Computed values

evGW0@r2SCAN predicts that HgCdAgBSe4 (space group I-4, No. 82) has a calculated bandgap of 0.77 eV.